[r2SCAN meta-GGA] (1 0 0)-oriented BeGeAs2 surface [P4_12_12, no. 92]: surface energy σ = 0.64 J m⁻²